Simulation summary

We ran r2SCAN+rVV10 on a gain peak (mostly the symmetric C-H stretch of CH3 bonded to N) in the infrared difference spectrum (after less before, reacting groups only, field normal to the surface, 20 cm-1 line width) of the step O-HfCl3* + Me2NNH2 → O-HfCl2(NHNMe2)* + HCl (earlier: HfCl4 binds at O-H and loses Cl as HCl) on Q³ α-cristobalite SiO2(101) surface (4.9 SiOH nm⁻²) (1.6 nm² supercell) (remark: not checked against measurements; the product may have lower forms) and found that its IR intensity gain per cell, expressed as a single line of equal peak height is 33 km/mol.
When a Mo atom (bonded to O and 4 Cl, and to N and Ta of the surface) of intact adsorbed MoOCl4 on distorted, bare (100) slab of cubic TaN (coverage = 0.65/nm2) is calculated with PBEsol ΔSCF on r2SCAN+rVV10 geometries (remark: not checked against measurements; the thin slab distorts; the surface is metastable, as it has a lower form; partly dissociated, with a bond stretched by over 18%; the slab is probably too thin, so it may be 0.4 eV off; at best metastable, as a reacted form is lower; less sure for a transition metal in a compound), the work-function-corrected Mo 3d5/2 binding-energy shift (φ of the adsorbate-free surface added) relative to Mo coordinated by O and 4 Cl in the free MoOCl4 molecule is -7.66 eV.
We ran PBEsol ΔSCF on HSE06 geometries on an added Br atom (bonded to 1 Si at 2.22 Å; 0.8 Å into the amorphous SiO2 from the interface) at a Si dangling bond (backed by three Si, a model of the Pb1 centre) with added Br (charge 0; at the interface) in a stack of SiO2 film on the Si(001) substrate (remark: atoms' shifts narrowly missed their lab check; one small model of the interface) and found that its Br 3d5/2 BE (vs. Si VBM, calibrated to one measured peak) is 69.01 eV.
When gaseous RuH(CO)4 (name: tetracarbonylhydridoruthenium) is calculated with binary-encounter-Bethe (BEB) theory on G0W0 levels//ωB97X-D3(BJ) (remark: not checked against measurements), the total electron impact ionisation cross-section at 50 eV is 16.0 Å², the total electron impact ionisation cross-section at 70 eV is 17.6 Å², the total electron impact ionisation cross-section at 100 eV is 17.8 Å², the total electron impact ionisation cross-section at 200 eV is 15.0 Å², the total electron impact ionisation cross-section at 500 eV is 9.30 Å² and the total electron impact ionisation cross-section at 1000 eV is 5.76 Å².
When the gas-phase ion-pair formation e⁻ + GaMe(OtBu) → Ga(OtBu)⁺ + CH3⁻ + e⁻ is calculated with CCSD(T)//ωB97X-D3(BJ) (remark: not checked against measurements), the Eth (thermochemical, 0 K) is 9.70 eV.
When Be at the Σ5 (310)[001] symmetric tilt grain boundary in fcc Cu (substituting for Cu 3.3 Å from the boundary plane, one solute atom per 0.81 nm²) is calculated with r2SCAN meta-GGA (remark: this method missed its lab check), the ΔE_seg (bulk Cu substitutional reference, negative = exothermic segregation) is 0.02 eV.
We ran RPBE on a substitutional Ga impurity in bcc Fe (remark: this method missed its lab check) and found that its Ω_rel is 5.1 Å^3, its rate of change of formation energy with (110) in-plane biaxial tensile strain is -63 meV/% and its ∂E_form/∂ε for [100] uniaxial loading with free lateral relaxation, tensile strain positive is -17 meV/%.
We ran rev-vdW-DF2 on an ordered monolayer of the thiol C12H10S (R-SH → RS* + ½ H2, R = biphenyl-4-yl) on bare Al(111) (4.15 molecules per nm², 2 per cell) (remark: this kind of calculation missed its lab check; such tilts were far too large) and found that its tail tilt ⟨θ⟩ from the surface normal is 33.5 °.
When a pair made of substitutional Ge on the Ga site and substitutional Mg on the Ga site in monoclinic Ga2O3 (charge +1, spin 1/2, on the Ga site with 4 O at a mean 1.84 Å and the Ga site with 6 O at a mean 2.00 Å, about C1 symmetry, nucleus: O with 3 Ga at 1.91 to 2.04 Å, 2.34 Å from the atom with the most spin) is calculated with PBEsol on HSE06 geometries, the ¹⁷O A_iso is -41.3 MHz, the A_dip(¹⁷O) (A∥ = A_iso + 2A_dip) is -52.7 MHz, the ¹⁷O CQ is -0.93 MHz and the local spin population from Voronoi analysis is 0.336 electrons.
When HI* → H* + I* on Si-terminated NbSi2(10-12) with 9.8 Si/nm² preadsorbed (1.53 nm² surface supercell) is calculated with harmonic transition-state theory on r2SCAN+rVV10//rev-vdW-DF2 (remark: the same calculation in rev-vdW-DF2 missed its lab check on clean surfaces' barriers; no saddle, as the path falls straight to the products), the log10(k_rev/s⁻¹) at 300 °C, per site at unit coverages is -2.6 and the log10 γ at 300 °C, γ = reaction probability per gas-surface collision is 0.0.
When a Ga-site vacancy close to the interface of SiO2 on the polar GaN faces (6.0 Å deep in GaN from interface 1, the Ga-polar (0001) face of GaN in contact with SiO2, 4-fold N coordinated) is calculated with HISS (remark: one site in one model; the defect moves or rebonds away from this site; not converged with the cell's size; an unsure charge correction; the same calculation in HSE06 missed its lab check), the ε(+4/+3) − E_VBM, GaN is 0.62 eV and the ε(+3/0) − E_VBM, GaN is 1.34 eV.
We ran TASK on an O vacancy with added Se near the interface of amorphous Al2O3 on amorphous InGaZnO4 (0.2 Å into the amorphous InGaZnO4 from interface 1) (remark: one site in one model; the passivant doesn't stay bonded at the defect; includes a wider rearrangement of the stack; its depth differs with its charge; the same calculation in HSE06 missed its lab check) and found that its thermodynamic charge-state transition energy (+4/+2) measured from the valence band top of amorphous InGaZnO4 is 1.29 eV.
When Sb-doped InGaZnO4 (R3m, 25% of Ga sites substituted, 3.1×10²¹ cm⁻³) (Ga and Zn ordered into separate layers, periodic C1h impurity centers in the neutral charge state, lattice vectors from r2SCAN before doping, SOC off) is calculated with TASK on r2SCAN geometries (remark: not checked against measurements), the Ev(doped) − Ev(undoped) for the lowest sublevel of the split edge is -0.068 eV, the spectral weight of the lowest sublevel of the split valence band edge is 39 %, the doping-induced shift of the second-lowest sublevel of the split valence band edge is 0.009 eV and the share of the valence-band-edge spectral weight in the second-lowest split level is 43 %.
We ran PBEsol on rescaled r2SCAN geometries on a freestanding 1.11-nm-thick (0001)-oriented thin film of hexagonal MoP (P-6m2) (7 atomic layers, Mo-terminated on both sides, ordered Cl adlayer of 5.5 atoms/nm² on the top surface) and found that its electronic density of states D(EF) per atom of the conducting material is 0.954 states/(eV atom).
When an O atom (bonded to 3 In and 2 Zn at 2.18 to 2.35 Å) in amorphous In-Zn oxide (In:Zn = 2:1) (defect-free, quenched sample 5) is calculated with r2SCAN with semicore states (remark: such values missed their lab check; a learned potential made the glass), the nuclear quadrupole coupling constant C_Q of ¹⁷O is 2.24 MHz.
When the reaction Se-Se + H2 → Se-H + H-Se of one molecule with one Se-Se bond in amorphous GeSe2 (at one 2.35 Å bond picked as typical, with the attacked Se bonded to 1 Se and 1 Ge, and the leaving Se to 1 Se and 1 Ge at an angle of 94° to the bond) is calculated with r2SCAN+rVV10 (remark: a learned potential made the glass), the calculated supercell bandgap at the Γ point prior to insertion of the molecule is 1.29 eV, the calculated supercell band gap at Γ with the unreacted molecule nearby is 1.29 eV, the calculated supercell bandgap at the Γ point in the transition state is 0.57 eV and the calculated HOMO–LUMO gap of the product cell at Γ is 1.32 eV.